DFT results

[HSE06] Na2Li2SSe (space group P4mm): theoretical lowest direct band-gap energy E_dir = 3.741 eV
[PBEsol+U] Ag₂SiS₃ (space group #36): theoretical lowest direct band-gap energy E_dir = 1.553 eV
[HSE06] CuCaCsSe₂ (space group #67): theoretical lowest direct band-gap energy E_dir = 3.260 eV
[DD-PBE0] AlScCO (space group #186): theoretical lowest direct band-gap energy E_dir = 3.225 eV
[PBEsol] ordered RbNa₀.₅Li₀.₅Se (space group #115), on the lattice of Rb2NaLiS2: theoretical lowest direct band-gap energy E_dir = 2.654 eV
[PBEsol] L21 AlFe₂Ta, at 16 GPa: theoretical lowest direct band-gap energy E_dir = 0.318 eV
[PBEsol] germania (space group #141): theoretical lowest direct band-gap energy E_dir = 2.931 eV [measured: GeO2 (rutile, P42/mnm): band gap = 4.68 eV]
[evGW0@PBEsol] GaZn₂LiO₄ (space group #121): theoretical lowest direct band-gap energy E_dir = 3.984 eV
[r²SCAN+D4+SOC] HgP₂ (space group #33), +1.5% uniaxial strain along [001], other dimensions held: theoretical lowest direct band-gap energy E_dir = 1.641 eV
[HSE06] Ga₂Cd₂O₅ (space group #160): theoretical lowest direct band-gap energy E_dir = 1.413 eV, hole effective mass (harmonic mean over directions) = 1.850 m0
[PBEsol] HgTl₂SiSe₄ (space group #121), at 1 GPa: theoretical lowest direct band-gap energy E_dir = 0.543 eV
[PBEsol] B₆Sb₅P (space group #157), +4.5% shear strain between [11-20] and [0001]: theoretical lowest direct band-gap energy E_dir = 0.939 eV